Formula; Space group; System; Theory; Remark; Result
Si; P63/mmc, #194; interstitial Cu at the I3 (T2) stacking fault on (0001), charge state +1, relative to its most stable bulk site; HSE06 on r2SCAN geometries (VASP); not checked against measurements; E_site at d = 2.8 Å from the fault center (next to 4 Si) -0.108 eV
gas-phase release of a singly charged iodine cation from LaCl2I⁺ to form LaCl2; -; -; ωB97M-V//ωB97X-D3(BJ); "not checked against measurements; includes a large, rough spin-orbit shift"; energy change on dissociation at 0 K 5.11 eV
gas-phase reaction AlH3(NEtMe2) → AlH3 + NEtMe2; -; -; r2SCAN-D4//PBE0-D3(BJ); this method missed its lab check; bond dissociation enthalpy at 298 K 136.6 kJ/mol
InGaZnO4 in a low-density amorphous state at 4.75 g/cm³; -; "O atom (bonded to 1 In and 2 Ga; 3.52 Å from the defect) at interstitial H (charge -1; as H on metal; nearest metals Ga at 1.5 Å and In at 3.3 Å)"; DFT-r2SCAN; "such values missed their lab check; a learned potential made the glass; usually not the lowest form at this charge"; "¹⁷O C_Q 5.37 MHz; EFG tensor asymmetry 0.36"
amorphous In-Ga-O with In:Ga = 2:1; -; "Ga atom (bonded to 4 O; 4.00 Å from the defect) at an O vacancy holding two H (charge +2; as one H on metal and a hydroxyl; the missing O was bonded to 3 In and 1 Ga; nearest metals In at 2.1 Å, Ga at 2.1 Å, In at 2.4 Å, In at 2.6 Å and In at 3.3 Å)"; HSE06 on r2SCAN geometries; "such values missed their lab check; a learned potential made the glass"; ⁷¹Ga quadrupolar coupling constant C_Q 9.2 MHz
N vacancy close to the GaN(0001)/Al2O3 interface; -; 6.1 Å into the GaN from interface 2, the N face, (000-1), of GaN against Al2O3, at a site bonded to 4 Ga, Fermi level at the VBM of GaN, against N2 molecules; DFT-r2SCAN; "one site in one model; not converged with the cell's size; not checked against measurements"; formation energy for a defect charge of +3 1.65 eV
bare Ru(0001) surface; -; "trichloro(cyclopentadienyl)hafnium adsorbed on a full inhibitor layer of (dimethylamino)trimethylsilane (bound by SiMe3(NMe2) → SiC5H14N* + ½ H2; 1.9 per nm²), simulation cell cross-section 1.57 nm²"; r2SCAN+rVV10; "not checked against measurements; it binds more strongly between the inhibitors"; adsorption energy for molecular (undissociated) adsorption, negative if favorable -0.50 eV
gaseous Rh(CH2CHCH2)2(C2H5); -; -; ωB97X-D3(BJ); -; dipole moment 0.19 D
Ta(CH3C(CH2)CH3)Br4* → TaBr4* + CH3C(CH2)CH3* on the Al-terminated Al3Ta(110) surface; -; -; rev-vdW-DF2; this method missed its lab check; Ea from the adsorbed reactant 0.40 eV
polar orthorhombic (Pca21) ZrO2 with Lu on 6.25% of the cation sites and compensating vacancies on 1.56% of the O sites; -; (111) film at 0% biaxial strain, one quasi-random Zr30Lu2O63 cell, single domain, axis 1 the long one and 3 along the polarization as counted from fluorite; r2SCAN+rVV10; -; "frozen-ion piezoelectric stress coefficient e33 0.62 C/m2; internal-strain part of the piezoelectric stress constant e33 -1.98 C/m2; frozen-ion elastic constant C33 417 GPa"
originally adsorbate-free (101) facet of anatase TiO2 after an uptake of 7.8 HCl per nm²; -; reaction HCl(g) → HCl(surface, split or whole), 1.16 nm^2 surface supercell; rev-vdW-DF2//r2SCAN+rVV10; not checked against measurements; "average ΔE of reaction over the coverage range from zero to the present coverage -0.81 eV; average ΔE of reaction over the coverage range from 5.2 per nm² to the present coverage -0.29 eV"
the aqueous cleavage of the Si-N bond of Si(OH)2F-NHSiH3 (a cluster model of silicon nitride) by water; -; 3 further explicit waters, in pure water, associative path; r2SCAN-D4/SMD//B3LYP-D4; this method missed its lab check; "G_rel of the 4th TS (Si–N bond-breaking step, 25 °C, separated reactants as reference) 6.6 kJ/mol; relative free energy of the product complex (PC) at 25 °C, with the sum of the isolated reactants set to zero -28.9 kJ/mol"
methylated amorphous SiO2 (a model of SiOCH), with 2.8 Si-CH3 and 1.4 OH per nm²; -; "reaction O-H* + Ru(EtCp)2 → O-Ru(EtCp)* + EtCpH (Ru(EtCp)2 = bis(ethylcyclopentadienyl)ruthenium) at a full inhibitor layer of 1,3-dimethylimidazol-2-ylidene (bound by IMe + H* → C5H9N2*; 0.7 per nm²), 1.45 nm² cell, gas at 10 Pa"; transition-state theory on r2SCAN+rVV10; "not checked against measurements; one patch of a glass that a learned potential made; the slab may have a lower form; with estimated vibrations"; "common logarithm of the net per-site reaction rate in s⁻¹ at 150 °C, competition from other reactions ignored -20.7; common logarithm of the net per-site reaction rate in s⁻¹ at 250 °C, competition from other reactions ignored -15.9; common logarithm of the net per-site reaction rate in s⁻¹ at 350 °C, competition from other reactions ignored -12.8"
amorphous In-Ga-Zn oxide (In:Ga:Zn = 1:3:2); -; "O atom (bonded to 2 Ga and 2 Zn; to 1 Ga and 3 Zn without the defect; 1.65 Å from the defect) at an O vacancy holding one H (charge -1; as H on metal; the missing O was bonded to 1 Ga and 3 Zn; nearest metals Ga at 1.6 Å, Zn at 1.6 Å, Ga at 2.0 Å, Ga at 3.2 Å and Ga at 3.3 Å)"; LAK on r2SCAN geometries; "such values missed their lab check; a learned potential made the glass; it may ionize in a larger cell; metals trap two of the electrons, and in HSE06 such forms are almost never as stable as charge +1; the sign means little, as η is near 1"; ¹⁷O C_Q 2.65 MHz
Ti at the Σ7 symmetric tilt grain boundary of bcc Mo with boundary plane (321) and tilt axis [-111]; -; Mo-site substitution, d = 3.6 Å from the GB plane, GB area per solute 0.93 nm²; DFT-r2SCAN; this method missed its lab check; solute segregation energy, referenced to a substitutional site in bulk Mo (negative values favour segregation) 0.11 eV
amorphous Al2O3 with 7.2×10¹⁴ OH/cm²; -; ethanol adsorbed, A = 1.11 nm², P = 10 Pa; transition-state theory on r2SCAN+rVV10; "not checked against measurements; one patch of a glass that a learned potential made; the slab has a lower form"; log10(equilibrium coverage) of the molecularly adsorbed species at 250 °C, as a fraction of sites and with reactions neglected -2.6
gas-phase ion-pair formation e⁻ + SiH(NMe2) → Si(NMe2)⁺ + H⁻ + e⁻; -; -; ωB97M-V//ωB97X-D3(BJ); not checked against measurements; 0 K thermochemical limit for the reaction 8.73 eV
polar o-Hf0.5Zr0.5O2 co-doped on the cation sublattice with La (6.25%) and Ta (6.25%); -; fully relaxed, one Hf14Zr14La2Ta2O64 SQS, uniform shift-across (SA) switching path through Pbcm, O passing through the cation planes; DFT-r2SCAN; not checked against measurements; "transition-state energy for polarization switching, relative to the initial polar state 145.6 meV per formula unit; energy difference between the reversed and initial states at fixed dopant positions 0.9 meV per formula unit; spontaneous polarization Ps (half the switched charge along c) 69.3 μC cm⁻²"
amorphous In-Ga-O with In:Ga = 3:1; -; "Ga atom (bonded to 4 O; 3.22 Å from the defect) at interstitial H (charge -1; as H on metal; nearest metals In at 1.7 Å, Ga at 2.3 Å, In at 3.0 Å, Ga at 3.2 Å and Ga at 3.2 Å)"; DFT-r2SCAN; "such values missed their lab check; a learned potential made the glass; the structure isn't a minimum in HSE06; usually not the lowest form at this charge; includes a lasting rearrangement of the glass"; "⁷¹Ga quadrupolar coupling constant C_Q 26.9 MHz; EFG tensor asymmetry 0.88"
lone Rh adatom on a suspended 1T-PtSe2 sheet, one layer thick, with a single Pt vacancy; -; -; r2SCAN+rVV10; "not checked against measurements; may not be converged; a trap on the path costs more to leave; from below, a trap on the path costs more to leave; leaving the opening costs more"; "Ea for penetration of the sheet from above, from the landing site 0.03 eV; penetration barrier from below, relative to the landing site 3.16 eV"
HfO2; Pca21, #29; Ti_Hf–N_O complex, charge-state-specific ground-state geometry; DFT-HSE06; not checked against measurements; "lowest principal value of the force dipole tensor at defect charge q = +3, Fermi level at the top of the valence band (positive when it dilates the crystal) -4.6 eV; middle of the three eigenvalues of the elastic dipole P, charge state q = +3, Fermi level pinned at the VBM, P > 0 for expansion 0.2 eV; largest elastic dipole eigenvalue at charge +3, Fermi energy at the valence-band maximum (positive if the lattice expands) 9.8 eV"
D022 Al3V; I4/mmm, #139; -; rev-vdW-DF2; -; ΔfH at T = 298 K within the harmonic approximation -0.277 eV atom⁻¹
P substituting for Ir at the Σ5 (310)[001] symmetric tilt grain boundary in CsCl-type IrAl; -; one solute atom per 0.85 nm²; DFT-r2SCAN; "not checked against measurements; the solute relaxes over 1 Å off that site"; energy change on moving the solute from a substitutional site in bulk IrAl to the most stable segregation site -2.31 eV
surface reaction H2(ad) → 2 H(ad) on Rh(111) with coadsorbed acetylacetonate (acac) at 2.5 nm⁻²; -; 1.57 nm² cell, acac: acetylacetonate; harmonic transition-state theory on r2SCAN+rVV10//rev-vdW-DF2; "the same calculation in rev-vdW-DF2 missed its lab check on clean surfaces' barriers; the slab's lower magnetic state isn't used"; "log10 of the rate constant of the forward reaction in s⁻¹ at 200 °C 13.0; log10 of the rate constant of the forward reaction in s⁻¹ at 300 °C 13.1; log10 of the rate constant of the forward reaction in s⁻¹ at 400 °C 13.1; log10 of the reverse rate constant in s⁻¹ at 300 °C, per site at unit coverages 11.6; decadic logarithm of the reactive sticking coefficient at 300 °C in the absence of blocking by the layer 0.0"
loss of H⁺ from [PdCl3(H2O)]⁻ to give [PdCl3(OH)]²⁻ in aqueous solution; -; -; ωB97M-V/SMD//B3LYP-D4 with 12 explicit outer waters plus a DLPNO-CCSD(T) correction found without them; "the same calculation in ωB97M-V/SMD missed its lab check; the method's mean absolute error on like measurements is 1.9 log units"; ionisation constant pKa at 25 °C 10.2
TiN(111), with a full layer of O in the places of the next N, and H on one O in three; -; "Cl atom (bonded to Mo, and to Ti of the surface; accepting an H bond from O; one of 2 alike) of intact adsorbed MoCl5, coverage 1.08 per nm²"; r2SCAN ΔSCF on r2SCAN+rVV10 geometries; "its lab check passed, but had no case like this; an idealized termination; may be in another magnetic state; a bond of the surface opens"; EB(Cl 2p3/2) (EF = 0, calibrated to one experimental line) 197.96 eV
electron-impact ion-pair formation from gas-phase Au(OH) giving Au⁺ + OH⁻; -; -; CCSD(T)//ωB97X-D3(BJ); not checked against measurements; 0 K thermochemical limit for the reaction 9.75 eV
amorphous oxide with a metal composition of In:Ga:Zn = 3:1:2; -; "Zn atom (bonded to 4 O; 3.55 Å from the defect) at interstitial H (charge -1; as H on metal; nearest metals Ga at 1.6 Å, Zn at 2.1 Å, In at 3.1 Å, Zn at 3.2 Å and In at 3.3 Å)"; DFT-r2SCAN; "such values missed their lab check; a learned potential made the glass; usually not the lowest form at this charge; includes a lasting rearrangement of the glass"; "C_Q (e²qQ/h) of ⁶⁷Zn 35.0 MHz; EFG tensor asymmetry 0.28"
otherwise clean GaN(11-20); -; "reaction H2O(g) + H* → OH* + H2(g) (exchange with a surface group; the molecule's H atom bonds to the surface group's H atom, and the rest of the molecule stays on the surface) at a surface Ga atom, 1.14 nm² cell"; HSE06-D3(BJ)//r2SCAN+rVV10; its k-points omit Γ, so the gap may be too wide; slab ε_LUMO referenced to the vacuum level (after the step, any evolved gas removed) -2.96 eV
gaseous La(SiH3)Cl2⁺; -; doublet, cation of: dichloro(silyl)lanthanum; ωB97X-D3(BJ); -; "La partial atomic charge (Hirshfeld) 1.15 e; summed Hirshfeld charge of the atoms in the silyl ligand 0.28 e; Hirshfeld charge on each Cl atom -0.21 e; Hirshfeld spin population on the La atom 0.24; integrated Hirshfeld spin density on the silyl group 0.75; unpaired spin population on each chlorine from Hirshfeld analysis 0.01"
Ir(cyclo[C(CHCH3)CHCHCHCH]) adsorbed on Ir(111) precovered with 5.8 O per nm²; -; cell cross-section 1.03 nm^2; optB88-vdW//rev-vdW-DF2; the same calculation in rev-vdW-DF2 missed its lab check on clean surfaces; "formation energy (reference species: Ir(s), CH4(g), H2(g)) 6.85 eV; adsorption energy relative to that on the clean surface (positive = destabilized) 0.42 eV"
Pt(MeCp)Me3 adsorbed on bare CoSi2(111), ending in a Si-Co-Si trilayer; -; molecular adsorbate, areal density 0.91 nm⁻²; vdW-DF2; not checked against measurements; binding energy to the surface (negative if bound) -0.54 eV